compound	space group	case	measured	functional	remark	result
γ-InSe	R3m, rhombohedral	ultrathin sheet, 3 layers	bulk InSe (rhombohedral, R3m): smallest direct gap = 1.35 eV	rev-vdW-DF2	-	calculated smallest direct gap 0.746 eV
monoclinic TiPdSi₂ (titanium palladium silicide)	P2₁/m, monoclinic	-	-	GGA-PBE	-	volume 15 Å³/atom
tetragonal Ca₆As₂I₂ClBr₃	P-4m2, tetragonal	-	-	GGA-PBEsol	-	calculated band gap 1.4 eV
WTe₂ (tungsten telluride)	-	ultrathin sheet	-	DFT-LDA	-	ionization potential 5.0 eV
epsilon-Ag₃Sn	-	(100) surface plane, 12.2 Å film	-	PBE+D3(BJ)	-	density of states within about 0.2 eV of the Fermi level 0.282 states/eV per atom
C40 TaGe₂	-	-	-	SCAN	doubtful: it includes the strain energy of another functional's geometry	formation energy -0.2 eV/atom
tetragonal TiNbC₂ (titanium niobium carbide)	P4/mmm, tetragonal	neutral titanium vacancy (V_Ti), 32-atom cell	-	r²SCAN	-	density of states within about 0.4 eV of the Fermi level 0.251 states/eV per atom
monoclinic BaSnP₂O₈	C2/m, monoclinic	silicon incorporated on the phosphorus sublattice (Si_P), 12.5% Si	-	r²SCAN	-	net spin moment of the cell 1 μB; largest spin moment on one atom 0.545 μB